Relaxed structures from a DFT study of C on Si's site near the interface of nitrided SiO2 on the polar faces of 4H-SiC

They can include metastable forms and reference structures, such as a clean host or a free molecule. Learned potentials proposed many of the starting structures, and made any amorphous part.

A periodic cell (C84H3N13O62Si121), relaxed in HSE06:
283
Lattice="11.0972 0 0 -0.4268 11.089 0 -0.4669 -0.38 26.8402" pbc="T T T"
C 8.009 0.705 0.53
C 2.055 2.069 0.724
C 3.302 7.292 0.701
C 0.22 7.945 0.685
C 10.149 2.937 0.815
C 6.356 6.524 0.766
N 5.022 1.379 0.947
C 1.231 5.062 0.887
N 8.388 8.789 0.906
N 5.418 9.57 0.887
N 10.561 10.972 0.911
N 7.111 3.611 0.987
N 4.21 4.287 0.998
N 9.261 5.827 1.031
N 2.466 10.251 0.958
Si 9.744 1.134 1.316
Si 5.04 7.858 1.301
Si 2.005 8.551 1.344
Si 10.061 9.289 1.309
Si 7.118 10.012 1.264
Si 1.595 0.328 1.369
Si 6.699 1.904 1.358
Si 3.778 2.593 1.387
Si 0.784 3.334 1.441
Si 8.791 4.138 1.447
Si 2.961 5.519 1.445
Si 8.061 7.08 1.425
Si 4.153 10.761 1.383
Si 5.858 4.782 1.452
Si -0.148 6.252 1.482
C 9.694 1.135 3.221
C 5.003 7.777 3.213
C 2.002 8.5 3.24
C 10.137 9.241 3.22
C 7.14 10.034 3.193
C 1.59 0.383 3.259
C 6.724 1.858 3.251
C 3.726 2.595 3.277
C 0.759 3.336 3.306
C 8.843 4.09 3.313
C 5.869 4.833 3.316
C 2.894 5.568 3.311
C -0.109 6.292 3.332
C 7.99 7.061 3.295
C 4.152 10.736 3.266
Si 6.287 0.144 3.888
Si 3.297 0.872 3.904
Si 0.309 1.607 3.893
Si 8.418 2.354 3.899
Si 5.44 3.092 3.908
Si 2.465 3.832 3.926
Si 10.558 4.564 3.933
Si 7.569 5.332 3.933
Si 4.595 6.067 3.918
Si 1.601 6.79 3.92
Si 9.7 7.542 3.917
Si 6.708 8.303 3.87
Si 3.718 9.008 3.875
Si 0.732 9.742 3.881
Si 8.848 10.489 3.854
C 6.282 0.141 5.788
C 3.296 0.876 5.796
C 0.305 1.609 5.784
C 8.418 2.353 5.79
C 5.44 3.096 5.796
C 2.454 3.837 5.807
C 10.555 4.572 5.81
C 7.564 5.328 5.811
C 4.587 6.067 5.803
C 1.594 6.794 5.807
C 9.694 7.541 5.801
C 6.7 8.287 5.777
C 3.716 9.007 5.781
C 0.733 9.739 5.779
C 8.842 10.482 5.76
Si 1.586 0.373 6.403
Si 9.695 1.112 6.398
Si 6.713 1.862 6.421
Si 3.734 2.603 6.416
Si 0.741 3.337 6.413
Si 8.839 4.087 6.411
Si 5.858 4.827 6.426
Si 2.882 5.567 6.42
Si -0.123 6.308 6.415
Si 7.983 7.054 6.423
Si 5 7.788 6.423
Si 2.012 8.517 6.427
Si 10.123 9.262 6.416
Si 7.134 10.002 6.411
Si 4.146 10.732 6.417
C 1.585 0.368 8.283
C 9.691 1.107 8.277
C 6.708 1.866 8.31
C 3.735 2.607 8.293
C 0.737 3.34 8.294
C 8.828 4.093 8.282
C 5.849 4.825 8.314
C 2.879 5.567 8.298
C -0.133 6.314 8.29
C 7.982 7.05 8.315
C 4.993 7.782 8.314
C 2.006 8.516 8.325
C 10.12 9.265 8.309
C 7.128 9.999 8.305
C 4.141 10.73 8.314
Si -0.116 -0.101 8.939
Si 7.987 0.633 8.938
Si 4.998 1.37 8.942
Si 2.036 2.082 8.889
Si 10.092 2.841 8.868
Si 7.132 3.597 8.938
Si 4.145 4.331 8.95
Si 1.164 5.1 8.89
Si 9.267 5.809 8.934
Si 6.272 6.551 8.946
Si 8.412 8.777 8.942
Si 5.421 9.499 8.95
Si 3.288 7.284 8.959
Si 0.291 8.027 8.954
Si 2.43 10.24 8.957
C 2.042 2.071 10.749
C 10.08 2.839 10.716
C 1.16 5.113 10.75
C -0.113 -0.091 10.844
C 7.985 0.638 10.834
C 4.989 1.37 10.836
C 7.134 3.602 10.832
C 9.266 5.805 10.834
C 6.269 6.55 10.84
C 8.41 8.785 10.835
C 4.143 4.333 10.856
C 3.274 7.275 10.864
C 0.273 8.024 10.862
C 5.41 9.489 10.85
C 2.419 10.234 10.867
Si 0.727 3.339 11.142
Si 9.704 1.149 11.442
Si 6.696 1.878 11.443
Si 8.861 4.069 11.44
Si 7.984 7.053 11.435
Si 1.585 0.399 11.506
Si 3.7 2.604 11.463
Si 5.859 4.827 11.479
Si 2.839 5.545 11.488
Si -0.128 6.281 11.488
Si 4.98 7.756 11.495
Si 1.978 8.501 11.487
Si 10.111 9.287 11.481
Si 7.116 10.005 11.459
Si 4.135 10.731 11.465
C 0.725 3.333 12.866
C 9.718 1.177 13.343
C 6.676 1.891 13.312
C 7.988 7.064 13.298
C 7.101 10.016 13.346
C 3.68 2.617 13.37
C 8.894 4.056 13.36
C 5.895 4.837 13.392
C 2.814 5.506 13.422
C -0.141 6.257 13.438
C 4.957 7.726 13.417
C 1.955 8.49 13.372
C 10.097 9.321 13.392
C 4.128 10.717 13.356
C 1.583 0.421 13.496
Si 6.247 0.168 13.948
Si 0.351 1.846 13.892
Si 8.397 2.365 13.932
Si 2.202 3.74 13.88
Si -0.381 4.387 13.896
Si 7.652 5.338 13.922
Si 3.671 8.987 13.931
Si 3.326 0.894 14.008
Si 5.412 3.134 13.991
Si 9.663 7.588 13.958
Si 6.689 8.269 13.969
Si 8.789 10.565 13.963
Si 4.538 5.963 14.055
Si 1.553 6.735 14.072
Si 0.703 9.746 14.072
C 0.73 3.305 15.179
H 6.701 8.262 15.449
O 7.929 5.468 15.536
O 3.632 0.98 15.631
O 8.374 2.206 15.572
O 3.464 8.943 15.554
O 8.529 10.762 15.6
N 6.289 0.421 15.688
O 4.523 5.669 15.693
N 9.476 7.783 15.671
N 5.363 3.113 15.753
N 1.611 6.793 15.847
N 0.712 9.422 15.817
Si 7.898 0.78 16.213
Si 5.05 1.475 16.29
H 0.716 3.276 16.266
Si 2.106 8.43 16.277
Si 8.974 6.319 16.429
Si 5.006 4.503 16.737
O 10.346 5.436 16.654
Si 10.455 8.77 16.703
Si 0.589 6.246 17.154
O 6.111 5.21 17.696
O -0.01 7.658 17.716
O 7.839 0.93 17.796
O 8.247 6.736 17.781
O 2.538 8.399 17.808
O 9.76 9.693 17.839
O 4.927 1.514 17.907
O 3.95 3.926 17.869
Si 6.889 6.336 18.546
O 1.134 5.618 18.569
O 6.022 7.694 18.732
O 0.332 0.655 18.782
Si 4.039 2.577 18.774
O 2.566 1.962 18.974
Si 10.025 10.517 19.197
Si 7.62 0.454 19.32
Si 2.42 8.801 19.349
O 2.053 10.374 19.395
O 6.059 10.365 19.385
Si 1.753 0.721 19.559
O 9.046 -0.102 19.759
Si 5.52 8.854 19.751
O 7.418 5.715 19.936
O 3.922 8.743 19.931
Si 0.642 6.276 20.008
O 10.121 5.908 20.122
O 1.363 7.772 20.059
O 7.374 1.805 20.211
O 4.67 2.757 20.246
O -0.404 9.857 20.557
Si 8.743 5.246 20.738
O 8.751 3.579 20.754
O 1.438 0.884 21.149
C 7.858 2.626 21.245
O 6.104 8.452 21.188
O 1.216 5.625 21.377
Si 5.279 2.536 21.722
O 6.757 3.261 21.792
Si 0.163 10.748 21.814
O 7.616 10.393 22.03
O 5.524 0.996 22.168
O 8.51 1.902 22.235
O 8.585 5.827 22.23
Si 6.664 9.181 22.491
O 10.463 0.228 22.676
Si 8.882 0.424 22.819
O 4.245 3.117 22.813
O 1.158 9.956 22.819
Si 1.363 5.72 22.976
O 7.508 8.085 23.271
O 1.974 4.305 23.425
Si 7.789 6.514 23.436
O 2.392 6.872 23.443
O 5.481 9.802 23.397
Si 5.327 0.206 23.57
O 6.405 5.714 23.678
O 3.748 0.136 23.798
O -0.007 6.032 23.765
Si 3.308 3.639 24.017
Si 2.02 10.351 24.138
O 8.525 0.119 24.391
O 4.599 7.337 24.704
O 6.092 0.929 24.826
O 4.226 4.704 24.813
Si 5.319 5.889 24.847
O 8.696 6.509 24.753
Si 2.998 7.51 24.788
O 2.519 9.028 24.891
O 2.716 2.527 25.043
O 1.559 0.156 25.137
Si 10.174 6.032 25.098
O -0.001 2.189 25.228
O 8.308 2.387 25.351
Si 7.596 0.906 25.476
O 10.007 4.472 25.514
Si 1.479 1.677 25.683
Si 9.772 2.912 25.842
O 2.553 6.714 26.139
O -0.283 7.143 26.131
O 6.145 5.904 26.226
H 0.807 4.688 26.638

A periodic cell (C84H3N13O62Si121, charge -1, net moment 1 μB), relaxed in HSE06:
283
Lattice="11.0972 0 0 -0.4268 11.089 0 -0.4669 -0.38 26.8402" pbc="T T T"
C 8.009 0.703 0.529
C 2.049 2.07 0.728
C 3.302 7.293 0.707
C 0.217 7.945 0.691
C 10.145 2.942 0.818
C 6.354 6.527 0.771
N 5.017 1.387 0.944
C 1.229 5.06 0.889
N 8.383 8.793 0.91
N 5.413 9.568 0.882
N 10.558 10.971 0.915
N 7.103 3.611 0.987
N 4.205 4.291 1.001
N 9.259 5.827 1.031
N 2.463 10.251 0.96
Si 9.738 1.142 1.318
Si 5.037 7.861 1.304
Si 2.004 8.55 1.349
Si 10.058 9.289 1.313
Si 7.108 10.021 1.267
Si 1.59 0.328 1.377
Si 6.702 1.897 1.367
Si 3.774 2.593 1.388
Si 0.777 3.335 1.444
Si 8.061 7.084 1.429
Si 4.158 10.765 1.39
Si 8.788 4.132 1.455
Si 5.857 4.785 1.454
Si 2.956 5.523 1.45
Si -0.149 6.249 1.489
C 9.691 1.134 3.226
C 5.001 7.78 3.218
C 2.001 8.501 3.245
C 10.136 9.24 3.222
C 7.14 10.037 3.198
C 1.589 0.386 3.262
C 6.721 1.862 3.257
C 3.723 2.596 3.279
C 0.757 3.336 3.311
C 8.842 4.09 3.319
C 5.867 4.836 3.317
C 2.891 5.57 3.316
C -0.112 6.294 3.338
C 7.985 7.062 3.298
C 4.153 10.738 3.272
Si 6.287 0.147 3.878
Si 3.297 0.872 3.899
Si 0.308 1.602 3.891
Si 8.416 2.356 3.889
Si 5.44 3.095 3.907
Si 2.466 3.833 3.925
Si 10.555 4.567 3.928
Si 7.569 5.332 3.929
Si 4.594 6.067 3.916
Si 1.598 6.793 3.912
Si 9.696 7.543 3.914
Si 6.712 8.305 3.869
Si 3.716 9.013 3.872
Si 0.731 9.746 3.879
Si 8.851 10.487 3.854
C 6.287 0.14 5.789
C 3.3 0.876 5.798
C 0.311 1.61 5.788
C 8.424 2.352 5.791
C 5.444 3.096 5.799
C 2.458 3.837 5.81
C 10.56 4.571 5.812
C 7.568 5.327 5.814
C 4.591 6.067 5.805
C 1.598 6.794 5.808
C 9.698 7.541 5.804
C 6.704 8.287 5.78
C 3.72 9.006 5.784
C 0.737 9.739 5.781
C 8.847 10.483 5.764
Si 1.59 0.373 6.399
Si 9.7 1.112 6.395
Si 6.719 1.862 6.415
Si 3.738 2.603 6.412
Si 0.745 3.337 6.41
Si 8.842 4.085 6.405
Si 5.862 4.827 6.422
Si 2.885 5.567 6.417
Si -0.119 6.307 6.41
Si 7.987 7.054 6.419
Si 5.004 7.789 6.42
Si 2.016 8.517 6.422
Si 10.126 9.262 6.412
Si 7.138 10.002 6.407
Si 4.151 10.732 6.412
C 1.587 0.369 8.285
C 9.693 1.107 8.281
C 6.71 1.866 8.312
C 3.737 2.607 8.296
C 0.74 3.341 8.299
C 8.831 4.093 8.284
C 5.851 4.826 8.316
C 2.882 5.567 8.3
C -0.13 6.314 8.292
C 7.984 7.05 8.318
C 4.996 7.783 8.318
C 2.008 8.516 8.327
C 10.122 9.265 8.312
C 7.13 9.999 8.309
C 4.144 10.731 8.316
Si -0.114 -0.101 8.936
Si 7.989 0.633 8.935
Si 5.001 1.37 8.938
Si 2.038 2.082 8.887
Si 10.095 2.841 8.866
Si 7.134 3.597 8.935
Si 4.147 4.331 8.947
Si 1.166 5.101 8.889
Si 9.27 5.809 8.93
Si 6.274 6.551 8.944
Si 8.415 8.778 8.94
Si 5.423 9.5 8.948
Si 3.29 7.285 8.956
Si 0.293 8.027 8.951
Si 2.433 10.24 8.953
C 10.081 2.84 10.719
C -0.112 -0.091 10.847
C 7.986 0.639 10.836
C 4.991 1.37 10.837
C 2.043 2.072 10.751
C 7.136 3.603 10.833
C 1.162 5.114 10.752
C 9.268 5.806 10.835
C 6.271 6.55 10.843
C 8.411 8.786 10.837
C 4.144 4.333 10.859
C 3.276 7.276 10.866
C 0.274 8.024 10.864
C 5.411 9.489 10.853
C 2.421 10.234 10.869
Si 0.729 3.34 11.141
Si 9.705 1.15 11.44
Si 6.698 1.878 11.441
Si 8.862 4.069 11.438
Si 7.987 7.053 11.433
Si 1.588 0.4 11.504
Si 3.702 2.604 11.46
Si 5.861 4.827 11.476
Si 2.84 5.546 11.486
Si -0.126 6.282 11.485
Si 4.981 7.757 11.493
Si 1.98 8.5 11.486
Si 10.113 9.287 11.479
Si 7.117 10.006 11.457
Si 4.137 10.731 11.463
C 0.727 3.333 12.866
C 9.72 1.178 13.345
C 6.678 1.891 13.313
C 7.99 7.065 13.299
C 7.104 10.016 13.348
C 3.681 2.617 13.372
C 8.896 4.057 13.361
C 5.897 4.837 13.394
C 2.816 5.506 13.424
C -0.14 6.257 13.44
C 4.959 7.725 13.419
C 1.957 8.49 13.375
C 10.099 9.321 13.394
C 4.13 10.716 13.358
C 1.585 0.421 13.498
Si 6.249 0.168 13.945
Si 0.353 1.846 13.893
Si 8.399 2.365 13.93
Si 2.205 3.74 13.88
Si -0.379 4.387 13.894
Si 7.654 5.338 13.92
Si 3.673 8.986 13.931
Si 3.328 0.894 14.006
Si 5.413 3.134 13.988
Si 9.665 7.588 13.956
Si 6.691 8.269 13.968
Si 8.791 10.566 13.962
Si 4.54 5.964 14.053
Si 1.554 6.734 14.07
Si 0.705 9.748 14.07
C 0.732 3.306 15.179
H 6.705 8.262 15.449
O 7.929 5.468 15.537
O 3.633 0.98 15.632
O 8.375 2.207 15.572
O 3.467 8.94 15.556
O 8.53 10.763 15.601
N 6.291 0.421 15.688
O 4.525 5.671 15.695
N 9.48 7.783 15.671
N 5.365 3.113 15.754
N 1.61 6.791 15.85
N 0.716 9.422 15.819
Si 7.899 0.781 16.211
Si 5.051 1.475 16.287
H 0.717 3.278 16.267
Si 2.108 8.428 16.276
Si 8.973 6.321 16.428
Si 5.007 4.502 16.735
O 10.343 5.437 16.664
Si 10.458 8.771 16.701
Si 0.588 6.247 17.156
O 6.109 5.21 17.698
O -0.01 7.66 17.719
O 7.84 0.931 17.794
O 8.242 6.743 17.779
O 2.54 8.395 17.808
O 9.763 9.694 17.839
O 4.928 1.514 17.906
O 3.951 3.926 17.869
Si 6.886 6.34 18.545
O 1.132 5.62 18.573
O 6.015 7.696 18.732
O 0.326 0.661 18.781
Si 4.039 2.575 18.773
O 2.564 1.962 18.965
Si 10.023 10.519 19.197
Si 7.617 0.456 19.317
Si 2.416 8.803 19.347
O 2.046 10.376 19.383
O 6.055 10.368 19.379
Si 1.749 0.724 19.554
O 9.041 -0.106 19.755
Si 5.517 8.858 19.751
O 7.415 5.721 19.935
O 3.919 8.75 19.931
Si 0.638 6.279 20.012
O 10.115 5.912 20.12
O 1.359 7.777 20.058
O 7.373 1.808 20.204
O 4.665 2.752 20.246
O -0.403 9.864 20.556
Si 8.738 5.249 20.741
O 8.746 3.582 20.75
O 1.438 0.89 21.144
C 7.853 2.627 21.243
O 6.104 8.459 21.186
O 1.208 5.631 21.38
Si 5.273 2.535 21.726
O 6.75 3.264 21.785
Si 0.162 10.756 21.817
O 7.618 10.395 22.027
O 5.527 0.998 22.168
O 8.503 1.904 22.23
O 8.579 5.828 22.23
Si 6.665 9.184 22.493
O 10.458 0.24 22.667
Si 8.876 0.428 22.825
O 4.236 3.117 22.81
O 1.159 9.966 22.816
Si 1.353 5.724 22.983
O 7.508 8.083 23.264
O 1.971 4.309 23.418
Si 7.786 6.513 23.443
O 2.379 6.879 23.444
O 5.48 9.805 23.394
Si 5.33 0.21 23.576
O 6.402 5.713 23.678
O 3.749 0.143 23.79
O -0.019 6.033 23.765
Si 3.299 3.639 24.021
Si 2.021 10.36 24.14
O 8.519 0.116 24.389
O 4.594 7.336 24.678
O 6.098 0.932 24.824
O 4.222 4.706 24.805
Si 5.314 5.892 24.849
O 8.694 6.511 24.755
Si 2.995 7.513 24.791
O 2.524 9.035 24.881
O 2.706 2.527 25.037
O 1.557 0.163 25.131
Si 10.17 6.031 25.11
O -0.006 2.185 25.221
O 8.312 2.384 25.344
Si 7.6 0.904 25.492
O 10.004 4.468 25.504
Si 1.471 1.68 25.695
Si 9.772 2.909 25.853
O 2.556 6.721 26.137
O -0.284 7.143 26.131
O 6.136 5.916 26.224
H 0.807 4.687 26.641
